First-principles data

wurtzite-type Al<sub>0.67</sub>Sc<sub>0.33</sub>N(0001) capacitor with Ti-terminated TiN(111) electrodes at zero bias, 8 cation planes thick, ordered alloy with zigzag chains of the rarer cation, rock-salt TiN strained to fit the film, abrupt single-domain model, polarized from bottom to top, with one added N atom in the layer of cation plane 2 from the bottom, one per 55 Å², neutral cell by r2SCAN+rVV10 (remark: not checked against measurements; the electrode is strained by up to 5.6%) → formation energy of the added N (relative to N2 at 0 K, uncorrected) 1.51 eV, number of electrons that the defect gives the bottom electrode's own atoms (Bader) -0.32, number of electrons that the defect gives the top electrode's own atoms (Bader) -0.02, Bader charge of the added N -1.45 e